Simulation summary

1. titanium tantalum ruthenium boride (TiTa2Ru5B2) (P4/mbm): DFT-r2SCAN bulk resistivity times mean free path along the axis where the product is largest 64.3 ×10⁻¹⁶ Ω m²
2. iron boride (Fe4B3) (C2/c): DFT-r2SCAN enthalpy of formation -0.22 eV atom⁻¹
3. Ba2B10O17 (P-1): DFT-r2SCAN DOS effective mass m_d* of the conduction band 0.68 m_e, effective conduction band density of states (300 K) 1.4e+19 cm⁻³, energy separation to the next conduction band 0.08 eV, hole effective mass m_h* 7.8 m_e, DOS effective mass m*_DOS (holes) 6.3 m_e, effective DOS N_v (T = 300 K) 3.9e+20 cm⁻³
4. KBa2MnCl8 (P-1): r²SCAN+U+rVV10 CBM effective mass 20.00 m_e